Simulation summary

ordered Sn0.25Si0.625Ge0.125 (P3m1, no. 156) by r2SCAN -> enthalpy of mixing ΔH_mix from the P3m1 end members SnGe3 and SnSi3 9.519 meV/atom
Sn3Si8Ge (P31m, no. 157) by PBEsol -> enthalpy of mixing ΔH_mix from the P3m1 end members SnGe3 and SnSi3 4.616 meV/atom